According to PBEsol at r2SCAN's lattice, P at the O position in corundum (Al$_2$O$_3$) (q = 0, point group C2) has a mean distance from P to 2 Al neighbours (for the defect's P) of 2.105 Å.